Relaxed structures from a DFT study of a free-standing (101) film of 6 cation layers cut from tetragonal (P42/nmc) ZrO2; indexed on a 3.6 × 3.6 × 5.2 Å cell, bare, doped with 1 Y for Zr and 1 interstitial H per 45 Å² cell

They can include metastable forms, forms that only their symmetry keeps from distorting, and reference structures, such as a clean host or a free molecule. Many lattices were held, and may come from another functional. Learned potentials proposed many of the starting structures, and made any amorphous part.

A film (1 H, 48 O, 1 Y and 23 Zr atoms), relaxed in r2SCAN+rVV10:
73
Lattice="7.1895 0 0 3.5947 6.3247 0 0 0 31.7" pbc="T T F"
O 3.624 0.25 7.008
O 7.218 0.25 7.01
O 5.392 3.746 7.21
O 8.988 3.745 7.211
Zr 3.602 4.694 7.827
Zr 7.196 4.694 7.826
Zr 1.773 1.434 7.948
Zr 5.367 1.433 7.946
O 3.587 2.322 8.514
O 7.18 2.323 8.512
O 5.406 5.881 8.763
O 9 5.881 8.763
O 3.604 4.475 9.915
O 7.199 4.475 9.915
O 1.79 1.691 10.167
O 5.386 1.688 10.169
Zr 3.588 2.587 10.765
Zr 7.181 2.589 10.761
Zr 5.39 5.707 10.822
Zr 8.984 5.711 10.821
O 3.591 0.265 11.396
O 7.189 0.262 11.402
O 5.396 3.816 11.667
O 8.992 3.814 11.663
O 3.6 2.389 12.859
O 7.189 2.391 12.855
O 8.985 5.96 13.148
O 5.393 5.955 13.156
Zr 3.594 0.511 13.735
Zr 7.19 0.513 13.727
Zr 8.986 3.652 13.744
Zr 5.395 3.655 13.76
O 3.588 4.517 14.336
O 7.197 4.51 14.345
O 1.794 1.777 14.619
O 5.399 1.769 14.626
O 3.582 0.33 15.805
O 7.206 0.331 15.813
O 5.387 3.925 16.089
O 8.995 3.892 16.106
Zr 1.794 1.612 16.698
Zr 5.394 1.588 16.699
Zr 3.589 4.775 16.672
Zr 7.202 4.769 16.7
O 3.61 2.462 17.302
O 7.173 2.479 17.267
O 5.412 6.027 17.572
O 8.971 6.049 17.564
O 3.528 4.625 18.754
O 7.28 4.592 18.793
O 1.779 1.872 19.01
O 5.405 1.801 19.063
Zr 3.604 2.715 19.612
Zr 5.361 5.886 19.611
Zr 7.171 2.696 19.669
Zr 8.993 5.84 19.684
O 3.54 0.444 20.232
O 7.217 0.426 20.262
O 5.369 3.992 20.405
O 9.06 3.903 20.598
O 3.862 2.504 21.674
O 7.048 2.635 21.743
O 8.904 6.094 21.927
O 5.463 5.936 21.959
Zr 3.547 0.653 22.452
Zr 5.409 3.872 22.487
Y 7.219 0.61 22.665
Zr 8.947 3.791 22.65
O 3.574 4.61 23.295
O 1.934 1.864 23.372
O 7.21 4.664 23.385
O 5.302 1.837 23.749
H 5.159 1.964 24.692

A film (1 H, 48 O, 1 Y and 23 Zr atoms), relaxed in r2SCAN+rVV10:
73
Lattice="7.1895 0 0 3.5947 6.3247 0 0 0 31.7" pbc="T T F"
O 3.625 0.214 6.986
O 7.201 0.217 6.992
O 5.38 3.716 7.187
O 8.976 3.706 7.193
Zr 3.592 4.658 7.808
Zr 7.182 4.659 7.808
Zr 1.757 1.409 7.93
Zr 5.355 1.387 7.923
O 3.576 2.285 8.493
O 7.165 2.291 8.493
O 8.988 5.843 8.747
O 5.396 5.85 8.74
O 3.594 4.44 9.895
O 7.183 4.441 9.897
O 1.777 1.66 10.144
O 5.374 1.651 10.151
Zr 3.578 2.552 10.743
Zr 7.167 2.553 10.743
Zr 5.379 5.671 10.798
Zr 8.973 5.678 10.807
O 3.576 0.231 11.379
O 7.18 0.229 11.38
O 5.382 3.781 11.647
O 8.979 3.779 11.644
O 3.59 2.357 12.838
O 7.171 2.357 12.838
O 5.378 5.914 13.14
O 8.972 5.931 13.126
Zr 3.577 0.479 13.713
Zr 7.179 0.479 13.713
Zr 5.378 3.623 13.739
Zr 8.974 3.611 13.725
O 3.569 4.479 14.324
O 7.188 4.479 14.325
O 1.784 1.744 14.598
O 5.379 1.732 14.606
O 3.548 0.298 15.788
O 7.208 0.298 15.788
O 8.974 3.84 16.096
O 5.378 3.895 16.059
Zr 1.784 1.58 16.695
Zr 5.379 1.557 16.67
Zr 3.572 4.737 16.661
Zr 7.186 4.737 16.661
O 3.614 2.434 17.277
O 7.143 2.434 17.277
O 8.972 6.009 17.505
O 5.378 5.986 17.563
O 3.486 4.571 18.753
O 7.27 4.571 18.753
O 1.783 1.891 18.973
O 5.378 1.712 19.07
Zr 3.596 2.664 19.64
Zr 7.161 2.664 19.64
Zr 5.377 5.761 19.594
Zr 8.972 5.821 19.626
O 3.491 0.386 20.229
O 7.264 0.386 20.23
O 5.377 3.882 20.36
O 8.972 3.928 20.611
O 5.377 0.018 21.729
O 3.65 2.488 21.746
O 7.106 2.489 21.746
O 5.377 5.924 21.918
Zr 3.533 0.521 22.453
Zr 7.22 0.52 22.453
Zr 8.972 3.635 22.637
Y 5.377 3.756 22.601
O 3.381 4.803 23.263
O 7.374 4.803 23.263
O 1.784 1.698 23.407
O 5.378 1.563 23.754
H 5.378 1.491 24.714

A film (1 H, 48 O, 1 Y and 23 Zr atoms), relaxed in r2SCAN+rVV10:
73
Lattice="7.1895 0 0 3.5947 6.3247 0 0 0 30.8" pbc="T T F"
O 3.534 0.25 6.994
O 7.102 0.242 6.983
O 8.965 3.735 7.198
O 5.375 3.75 7.189
Zr 3.568 4.693 7.813
Zr 7.158 4.69 7.808
Zr 1.826 1.446 7.936
Zr 5.414 1.417 7.924
O 3.597 2.326 8.493
O 7.182 2.313 8.499
O 5.342 5.884 8.743
O 8.947 5.875 8.75
O 3.559 4.474 9.905
O 7.154 4.473 9.893
O 1.794 1.696 10.147
O 5.382 1.68 10.156
Zr 7.178 2.586 10.741
Zr 3.594 2.585 10.751
Zr 5.378 5.701 10.802
Zr 8.974 5.709 10.811
O 3.574 0.256 11.384
O 7.182 0.27 11.381
O 5.37 3.815 11.649
O 8.952 3.808 11.651
O 3.588 2.386 12.839
O 7.144 2.395 12.846
O 5.372 5.94 13.145
O 8.978 5.961 13.123
Zr 3.577 0.506 13.715
Zr 7.177 0.516 13.706
Zr 8.963 3.648 13.73
Zr 5.391 3.645 13.753
O 3.566 4.498 14.338
O 7.194 4.524 14.329
O 5.361 1.749 14.62
O 1.768 1.778 14.589
O 3.508 0.344 15.787
O 7.187 0.333 15.781
O 5.399 3.902 16.054
O 8.966 3.854 16.126
Zr 3.592 4.773 16.611
Zr 1.819 1.59 16.683
Zr 5.388 1.57 16.689
Zr 7.191 4.787 16.719
O 7.17 2.39 17.346
O 3.633 2.49 17.318
O 5.375 5.993 17.521
O 8.872 6.053 17.508
O 3.517 4.688 18.697
O 7.108 4.529 18.823
O 1.885 1.765 18.986
O 5.355 1.832 19.235
Zr 7.304 2.61 19.644
Zr 3.604 2.873 19.594
Zr 5.285 5.812 19.586
Y 8.922 5.84 19.789
O 7.322 0.528 20.452
O 9.11 3.726 20.649
O 3.261 0.035 20.715
O 4.954 4.165 20.69
H 4.894 1.727 21.352
O 4.099 2.143 21.718
O 6.93 2.767 21.661
O 9 6.052 22.185
Zr 3.277 0.349 22.722
Zr 7.096 0.933 22.658
Zr 8.858 3.876 22.716
Zr 5.269 3.723 22.839
O 5.038 5.823 22.781
O 1.812 1.859 23.131
O 7.153 4.722 23.503
O 3.407 4.015 23.57
O 5.839 1.959 23.817

A film (1 H, 48 O, 1 Y and 23 Zr atoms), relaxed in r2SCAN+rVV10:
73
Lattice="7.1895 0 0 3.5947 6.3247 0 0 0 31.1" pbc="T T F"
O 3.522 0.208 7.015
O 7.111 0.207 7.023
O 5.341 3.707 7.218
O 8.942 3.699 7.223
Zr 3.543 4.649 7.838
Zr 7.136 4.654 7.837
Zr 1.771 1.399 7.961
Zr 5.368 1.387 7.954
O 3.56 2.274 8.531
O 7.146 2.286 8.515
O 5.337 5.839 8.772
O 8.92 5.839 8.774
O 3.535 4.434 9.921
O 7.139 4.433 9.931
O 5.36 1.641 10.185
O 1.748 1.654 10.175
Zr 3.558 2.543 10.778
Zr 7.146 2.549 10.776
Zr 5.351 5.665 10.827
Zr 8.94 5.673 10.833
O 3.542 0.235 11.39
O 7.153 0.207 11.433
O 5.332 3.781 11.675
O 8.945 3.77 11.678
O 3.573 2.347 12.879
O 7.118 2.352 12.856
O 5.369 5.896 13.18
O 8.92 5.923 13.153
Zr 7.15 0.461 13.733
Zr 8.941 3.626 13.748
Zr 3.547 0.476 13.759
Zr 5.34 3.628 13.773
O 3.525 4.501 14.309
O 7.161 4.437 14.418
O 5.368 1.715 14.638
O 1.735 1.751 14.602
O 3.512 0.303 15.811
O 7.234 0.265 15.827
O 5.271 3.903 16.1
O 9.009 3.829 16.185
Zr 1.705 1.58 16.677
Zr 5.33 1.563 16.673
Zr 7.145 4.689 16.744
Zr 3.542 4.769 16.77
O 7.082 2.484 17.072
O 3.565 2.352 17.469
O 8.963 6.049 17.547
O 5.421 5.99 17.61
O 7.235 4.459 18.848
O 1.543 1.869 18.946
O 3.622 4.579 18.9
O 5.424 1.947 19.355
Zr 3.396 2.57 19.606
Zr 5.329 5.924 19.627
Y 8.934 5.822 19.761
Zr 7.161 2.735 20.019
O 3.374 0.556 20.197
O 7.312 0.462 20.636
O 9.115 3.611 20.834
O 5.708 4.296 20.86
H 4.977 1.951 21.41
O 4.255 2.379 21.893
O 8.79 6.031 22.024
O 7.075 2.583 22.209
O 5.421 6.198 22.722
Zr 6.968 0.465 22.77
Zr 5.5 4.144 22.815
Zr 8.897 3.784 22.89
Zr 3.743 0.69 23.268
O 3.526 4.701 23.322
O 2.414 2.178 23.782
O 7.278 4.777 23.76
O 5.533 1.151 24.085

A film (1 H, 48 O, 1 Y and 23 Zr atoms), relaxed in r2SCAN+rVV10:
73
Lattice="7.1895 0 0 3.5947 6.3247 0 0 0 30.7" pbc="T T F"
O 3.556 0.263 7.003
O 7.131 0.257 6.989
O 5.4 3.763 7.199
O 8.987 3.751 7.208
Zr 3.593 4.709 7.82
Zr 7.182 4.704 7.818
Zr 5.437 1.436 7.932
Zr 1.848 1.459 7.943
O 3.619 2.342 8.498
O 7.205 2.324 8.512
O 5.364 5.899 8.752
O 8.973 5.892 8.758
O 3.583 4.488 9.913
O 7.176 4.487 9.9
O 1.822 1.709 10.158
O 5.401 1.697 10.165
Zr 3.616 2.603 10.757
Zr 7.202 2.597 10.757
Zr 5.4 5.719 10.811
Zr 8.999 5.728 10.815
O 3.599 0.263 11.407
O 7.203 0.29 11.376
O 5.397 3.833 11.66
O 8.972 3.828 11.658
O 3.605 2.405 12.838
O 7.172 2.406 12.86
O 9.01 5.974 13.138
O 5.383 5.961 13.159
Zr 3.601 0.522 13.719
Zr 7.196 0.532 13.734
Zr 8.991 3.678 13.73
Zr 5.409 3.672 13.758
O 7.214 4.551 14.313
O 3.592 4.493 14.381
O 1.806 1.802 14.597
O 5.369 1.78 14.625
O 3.55 0.342 15.804
O 7.179 0.349 15.783
O 5.459 3.932 16.086
O 8.949 3.898 16.145
Zr 5.413 1.61 16.689
Zr 1.855 1.654 16.667
Zr 3.612 4.765 16.684
Zr 7.206 4.822 16.725
O 3.647 2.538 17.166
O 7.205 2.396 17.421
O 5.341 6.055 17.509
O 8.945 6.084 17.558
O 3.624 4.628 18.798
O 7.043 4.601 18.844
O 1.978 1.815 18.996
O 5.347 1.96 19.283
Zr 5.39 5.911 19.529
Zr 7.346 2.648 19.642
Y 9.006 5.9 19.781
Zr 3.612 2.836 19.895
O 7.407 0.603 20.457
O 3.409 0.279 20.658
O 8.925 3.791 20.65
O 4.927 4.399 20.928
O 6.757 2.744 21.678
H 5.032 5.691 21.846
O 3.571 2.492 21.944
O 9.104 6.03 22.13
Zr 3.741 0.502 22.697
Zr 7.054 1.082 22.71
O 5.214 6.181 22.687
Zr 8.971 3.841 22.79
Zr 5.2 3.75 22.915
O 7.166 4.785 23.386
O 5.312 1.768 23.685
O 1.283 2.149 23.683
O 3.477 4.39 23.711

A film (1 H, 48 O, 1 Y and 23 Zr atoms), relaxed in r2SCAN+rVV10:
73
Lattice="7.1895 0 0 3.5947 6.3247 0 0 0 30.9" pbc="T T F"
O 7.057 0.2 7.025
O 3.552 0.238 7.066
O 5.396 3.75 7.248
O 8.983 3.69 7.274
Zr 3.586 4.673 7.883
Zr 7.167 4.668 7.876
Zr 5.451 1.36 7.977
Zr 1.876 1.472 8.003
O 3.641 2.313 8.57
O 7.198 2.276 8.56
O 5.341 5.88 8.792
O 8.956 5.851 8.832
O 7.177 4.448 9.949
O 3.551 4.456 9.971
O 5.414 1.638 10.25
O 1.819 1.698 10.206
Zr 3.63 2.565 10.824
Zr 7.198 2.568 10.819
Zr 5.403 5.709 10.831
Zr 8.999 5.709 10.904
O 3.57 0.238 11.444
O 7.235 0.233 11.482
O 5.385 3.822 11.665
O 8.962 3.795 11.753
O 3.694 2.341 12.907
O 7.078 2.354 12.908
O 8.974 6.087 13.188
O 5.427 5.908 13.282
Zr 5.4 3.645 13.729
Zr 7.214 0.476 13.822
Zr 8.989 3.635 13.813
Zr 3.594 0.504 13.851
O 3.547 4.551 14.21
O 7.255 4.513 14.382
O 1.786 1.755 14.623
O 5.372 1.869 14.848
H 5.324 5.305 15.565
O 5.35 4.409 15.941
O 3.595 0.308 16.004
O 7.17 0.272 15.977
O 9.037 3.92 16.268
Zr 5.417 1.47 16.83
Y 1.793 1.633 16.859
Zr 7.296 4.756 16.965
Zr 3.52 4.789 17.101
O 6.961 2.679 17.371
O 3.865 2.671 17.492
O 8.993 5.983 17.796
O 5.326 5.898 17.918
O 7.312 4.633 19.051
O 1.806 1.969 19.209
O 3.392 4.595 19.165
O 5.467 1.675 19.365
Zr 3.698 2.633 19.813
Zr 5.46 5.803 19.922
Zr 7.207 2.715 19.973
Zr 8.985 5.836 20.024
O 3.549 0.481 20.52
O 7.319 0.384 20.598
O 5.42 3.907 20.672
O 8.736 3.973 20.968
O 3.592 2.645 21.874
O 6.955 2.438 22.031
O 8.985 6.214 22.198
O 5.502 5.923 22.265
Zr 7.36 0.496 22.744
Zr 3.634 0.849 22.811
Zr 5.399 3.71 22.875
Zr 8.927 3.776 22.961
O 3.536 4.757 23.51
O 1.766 1.783 23.608
O 7.2 4.536 23.645
O 4.988 1.974 23.875

A film (1 H, 48 O, 1 Y and 23 Zr atoms), relaxed in r2SCAN+rVV10:
73
Lattice="7.1895 0 0 3.5947 6.3247 0 0 0 30.8" pbc="T T F"
O 3.388 0.159 6.992
O 7.122 0.242 7.064
O 9.018 3.77 7.229
O 5.381 3.682 7.292
Zr 3.563 4.67 7.865
Zr 7.185 4.663 7.903
Zr 1.88 1.336 7.962
Zr 5.553 1.473 8.001
O 7.29 2.339 8.523
O 3.627 2.242 8.565
O 8.894 5.878 8.806
O 5.34 5.864 8.851
O 3.564 4.45 9.937
O 7.055 4.399 9.993
O 5.497 1.73 10.165
O 1.825 1.676 10.271
Zr 3.692 2.553 10.697
Zr 7.283 2.565 10.897
Zr 5.432 5.667 10.916
Zr 9.019 5.698 10.881
O 3.655 0.263 11.305
O 7.198 0.256 11.476
O 8.901 3.872 11.741
O 5.248 3.731 11.831
H 2.386 1.66 12.534
O 3.16 2.182 12.814
O 7.269 2.39 13.015
O 5.466 6.07 13.175
O 8.998 5.964 13.273
Zr 7.221 0.458 13.87
Zr 5.485 3.697 13.913
Zr 8.985 3.688 13.918
Zr 3.67 0.424 14.066
O 3.659 4.488 14.208
O 7.189 4.619 14.43
O 5.219 1.819 14.591
O 1.827 1.781 14.861
O 7.146 0.284 15.914
O 3.607 0.311 16.081
O 9.021 4.106 16.075
O 5.416 3.97 16.222
Zr 1.832 1.568 16.913
Y 5.403 1.622 16.903
Zr 7.237 4.737 16.996
Zr 3.603 4.771 17.002
O 3.464 2.62 17.528
O 7.36 2.585 17.513
O 5.34 6.056 17.793
O 9.01 5.881 17.883
O 3.71 4.634 19.075
O 7.049 4.613 19.05
O 5.407 1.876 19.256
O 1.836 1.745 19.383
Zr 3.615 2.714 19.925
Zr 7.228 2.694 19.868
Zr 9.055 5.84 19.936
Zr 5.407 5.854 19.958
O 7.175 0.454 20.543
O 3.693 0.382 20.568
O 8.994 3.946 20.709
O 5.32 3.938 20.87
O 7.224 2.595 21.914
O 3.459 2.49 21.985
O 9.067 5.993 22.245
O 5.417 6.17 22.175
Zr 3.735 0.554 22.743
Zr 7.263 0.766 22.806
Zr 8.999 3.714 22.863
Zr 5.37 3.761 22.906
O 7.167 4.729 23.492
O 5.379 1.814 23.629
O 3.631 4.616 23.555
O 1.556 1.911 23.808

A film (1 H, 48 O, 1 Y and 23 Zr atoms), relaxed in r2SCAN+rVV10:
73
Lattice="7.1895 0 0 3.5947 6.3247 0 0 0 30.8" pbc="T T F"
O 6.689 0.023 7.018
O 5.384 4.071 7.244
O 3.506 0.293 7.424
O 8.991 3.622 7.417
Zr 7.174 4.544 7.99
Zr 5.409 1.146 8.109
Zr 3.63 4.717 8.083
Zr 1.977 1.637 8.242
O 7.141 2.247 8.577
O 3.79 2.514 8.711
O 8.938 5.688 9.076
O 4.965 6.11 9.069
O 6.769 4.374 9.944
O 1.885 2.078 10.322
O 5.433 1.554 10.366
O 3.511 4.471 10.47
Zr 3.753 2.508 11.018
Zr 7.177 2.539 10.974
Zr 5.4 5.588 11.072
Zr 9.193 5.871 11.12
O 7.348 0.474 11.519
O 3.592 0.254 11.559
O 5.502 3.66 11.949
O 8.393 4.067 11.992
H 7.634 4.502 12.414
O 3.352 2.589 13.01
O 7.23 2.341 13.207
O 5.277 5.813 13.33
O 9.202 5.936 13.33
Y 3.607 0.511 14.036
Zr 7.254 0.52 14.08
Zr 5.438 3.656 14.087
Zr 9.047 3.597 14.196
O 7.216 4.547 14.591
O 3.645 4.412 14.821
O 5.344 1.784 14.931
O 1.831 1.712 14.996
O 7.167 0.324 16.129
O 3.631 0.312 16.294
O 8.962 3.885 16.399
O 5.478 3.874 16.457
Zr 5.404 1.556 17.04
Zr 3.63 4.747 17.044
Zr 1.834 1.542 17.092
Zr 7.216 4.762 17.058
O 3.607 2.51 17.605
O 7.224 2.398 17.685
O 5.323 5.989 17.935
O 9.094 5.983 17.944
O 7.205 4.596 19.116
O 3.63 4.564 19.172
O 1.849 1.784 19.392
O 5.388 1.796 19.37
Zr 3.622 2.68 19.982
Zr 7.209 2.67 19.955
Zr 5.398 5.791 20.043
Zr 9.017 5.795 20.029
O 3.618 0.35 20.648
O 7.204 0.403 20.611
O 5.447 3.896 20.879
O 8.989 3.903 20.87
O 3.625 2.502 22.032
O 7.226 2.503 22.031
O 5.393 6.053 22.272
O 9.021 6.051 22.285
Zr 3.602 0.602 22.836
Zr 7.196 0.649 22.854
Zr 5.416 3.687 22.968
Zr 9.018 3.687 22.96
O 3.62 4.615 23.594
O 7.211 4.651 23.575
O 1.835 1.8 23.779
O 5.444 1.804 23.782

A film (1 H, 48 O, 1 Y and 23 Zr atoms), relaxed in r2SCAN+rVV10:
73
Lattice="7.1895 0 0 3.5947 6.3247 0 0 0 30.6" pbc="T T F"
O 3.429 0.25 6.992
O 7.169 0.303 7.112
O 9.015 3.807 7.243
O 5.377 3.742 7.279
Zr 3.577 4.706 7.882
Zr 7.194 4.743 7.892
Zr 1.866 1.395 7.973
Zr 5.495 1.531 8.015
O 7.244 2.42 8.539
O 3.621 2.295 8.602
O 5.411 5.879 8.837
O 8.891 5.946 8.792
O 3.54 4.502 9.931
O 7.195 4.499 10.027
O 1.784 1.703 10.219
O 5.475 1.744 10.209
Zr 3.619 2.581 10.83
Zr 7.245 2.62 10.784
Zr 5.423 5.747 10.903
Zr 8.999 5.733 10.869
O 3.62 0.369 11.325
O 7.201 0.254 11.503
O 5.281 3.847 11.749
O 9.071 3.823 11.745
O 7.185 2.475 12.898
H 3.618 4.616 12.859
O 3.602 2.347 13.009
O 8.925 6.034 13.146
O 5.477 6.061 13.146
Zr 3.612 0.503 13.83
Zr 7.199 0.551 13.815
O 3.606 4.641 13.835
Zr 5.493 3.553 13.858
Zr 8.892 3.57 13.855
O 7.189 4.543 14.428
O 1.627 1.742 14.732
O 5.563 1.722 14.732
O 7.207 0.149 15.857
O 3.595 0.501 15.898
O 5.171 3.888 15.984
O 9.212 3.906 15.98
Zr 1.826 1.544 16.834
Zr 5.354 1.552 16.842
Y 7.192 4.744 16.788
Zr 3.597 4.758 16.955
O 7.189 2.447 17.299
O 3.591 2.45 17.542
O 5.381 6.003 17.734
O 9.006 6.008 17.732
O 3.597 4.606 18.994
O 7.197 4.583 19.047
O 1.762 1.816 19.175
O 5.425 1.816 19.174
Zr 3.593 2.665 19.821
Zr 7.189 2.686 19.794
Zr 5.396 5.795 19.861
Zr 8.976 5.795 19.861
O 3.59 0.438 20.421
O 7.187 0.378 20.478
O 5.335 3.9 20.713
O 9.057 3.901 20.717
O 7.198 2.542 21.837
O 3.608 2.491 21.906
O 5.413 6.054 22.087
O 8.957 6.061 22.087
Zr 3.578 0.611 22.674
Zr 7.176 0.649 22.667
Zr 5.397 3.694 22.793
Zr 8.993 3.695 22.795
O 7.192 4.642 23.425
O 3.595 4.663 23.402
O 1.764 1.798 23.602
O 5.468 1.802 23.608

A film (1 H, 48 O, 1 Y and 23 Zr atoms), relaxed in r2SCAN+rVV10:
73
Lattice="7.1895 0 0 3.5947 6.3247 0 0 0 31.2" pbc="T T F"
O 10.195 6.107 7.006
O 5.387 4.099 7.276
O 9.099 3.504 7.448
O 3.499 0.174 7.477
Zr 7.22 4.337 8.015
Zr 5.428 0.951 8.119
O 7.137 2.149 8.121
Zr 3.632 4.586 8.108
Zr 1.963 1.517 8.241
O 3.856 2.371 8.755
O 8.896 5.521 9.161
O 4.891 6.079 9.164
O 6.695 4.075 9.982
O 1.807 2.134 10.282
O 5.681 1.468 10.356
O 3.553 4.383 10.471
Zr 3.877 2.384 10.838
Zr 5.444 5.429 11.035
O 3.574 0.217 11.117
Zr 9.179 5.737 11.2
Zr 7.261 2.521 11.296
O 0.26 0.345 11.807
O 5.357 3.493 12.078
O 8.457 4.074 12.183
H 2.443 1.365 12.533
O 3.046 2.055 12.86
O 5.388 0.133 13.323
O 5.665 5.829 13.38
O 7.155 2.345 13.483
Zr 0.199 0.309 14.045
O 3.578 4.467 14.041
Zr 9.008 3.47 14.152
Zr 5.57 3.732 14.187
Zr 3.7 0.438 14.379
O 7.41 4.628 14.793
O 1.837 1.533 14.974
O 4.854 2.078 15.154
O 6.774 0.113 16.018
O 5.354 4.558 16.233
O 9.216 3.884 16.384
O 3.661 0.295 16.464
Zr 5.447 1.396 17.136
O 7.062 2.569 17.101
Zr 7.35 4.621 17.072
Y 1.943 1.692 17.187
Zr 3.67 4.811 17.353
O 3.929 2.688 17.842
O 8.985 5.829 18.154
O 4.913 6.243 18.296
O 6.779 4.369 19.071
O 1.811 2.406 19.411
O 5.692 1.752 19.463
O 3.536 4.622 19.586
Zr 3.811 2.601 20.029
Zr 5.505 5.682 20.15
O 3.623 0.466 20.219
Zr 9.196 6.013 20.249
Zr 7.299 2.791 20.346
O 7.467 0.573 20.893
O 5.376 3.792 21.167
O 8.5 4.354 21.287
O 3.161 2.459 22.024
O 5.433 0.372 22.391
O 5.681 6.039 22.428
O 7.165 2.608 22.499
Zr 7.497 0.585 22.988
Zr 8.967 3.729 23.192
Zr 5.596 3.948 23.222
Zr 3.701 0.954 23.287
O 3.575 4.879 23.575
O 7.36 4.803 23.984
O 1.775 1.765 24.082
O 4.854 2.341 24.194
